RbNaAs$_2$O$_6$ (C2/c, No. 15) by r²SCAN -> energy offset between the first and second valence bands 0.00 eV
SrSnSe$_3$ (Pnma, No. 62) by r2SCAN+rVV10 -> energy offset between the first and second valence bands 0.00 eV
VC$_{10}$O$_6$N$_3$H$_8$ (C2, No. 5) by r2SCAN+rVV10 -> energy offset between the first and second valence bands 0.07 eV
CsRbGeOSeS (C2/m) by r2SCAN+rVV10 -> energy offset between the first and second valence bands 0.00 eV
ZnSnP$_2$ (P$\bar{4}$m2, No. 115) by r²SCAN -> energy offset between the first and second valence bands 0.00 eV
CaSiSe$_3$ (P2$_1$/c, No. 14) by r2SCAN+rVV10 -> energy offset between the first and second valence bands 0.16 eV
C$_4$H$_{14}$Cl$_2$N$_2$O$_6$Zn (C2/c, No. 15) by r2SCAN+rVV10 -> energy offset between the first and second valence bands 0.00 eV
C$_{13}$H$_{15}$N$_3$O$_2$ (P$\bar{1}$, No. 2) by r2SCAN+rVV10 -> energy offset between the first and second valence bands 0.11 eV
OsSi$_4$As$_4$ (P1, No. 1) by r²SCAN -> energy offset between the first and second valence bands 0.22 eV
Cs$_2$Cd$_2$Po$_2$S (C2/m, No. 12) by r2SCAN+rVV10 -> energy offset between the first and second valence bands 0.08 eV
BaZn$_2$(BO$_3$)$_2$ (P$\bar{1}$, No. 2) by r²SCAN -> energy offset between the first and second valence bands 0.17 eV
ZnTiSiO$_5$ (Cc, No. 9) by r²SCAN -> energy offset between the first and second valence bands 0.00 eV
BiCdSe2Cl (C2/m) by r2SCAN+rVV10 -> energy offset between the first and second valence bands 0.06 eV
Ba$_5$Ir$_2$O$_9$ (P321, No. 150) by r²SCAN -> energy offset between the first and second valence bands 0.00 eV
Li3YAc2Se6 (C2/m) by r2SCAN+rVV10 -> energy offset between the first and second valence bands 0.22 eV
NH$_4$Al(BH$_4$)$_4$ (Fddd, No. 70) by r2SCAN+rVV10 -> energy offset between the first and second valence bands 0.00 eV
MgBe$_2$As$_2$ (P$\bar{3}$m1, No. 164) by r²SCAN -> energy offset between the first and second valence bands 0.00 eV
C13H17N3O (Cc) by r2SCAN+rVV10 -> energy offset between the first and second valence bands 0.02 eV
C$_{19}$H$_{14}$F$_3$N$_3$ (P$\bar{1}$, No. 2) by r2SCAN+rVV10 -> energy offset between the first and second valence bands 0.06 eV
K$_2$NiRh$_2$Se$_6$ (C2/m, No. 12) by r²SCAN -> energy offset between the first and second valence bands 0.00 eV
LiCd$_4$Ge$_5$O$_{14}$(OH) (P$\bar{1}$, No. 2) by r²SCAN -> energy offset between the first and second valence bands 0.01 eV
Se$_2$F (P1, No. 1) by r2SCAN+rVV10 -> energy offset between the first and second valence bands 1.39 eV
Rb3Y2ScSe6 (C2/m) by r2SCAN+rVV10 -> energy offset between the first and second valence bands 0.00 eV
LiYMo2O8 (I-4) by r²SCAN -> energy offset between the first and second valence bands 0.00 eV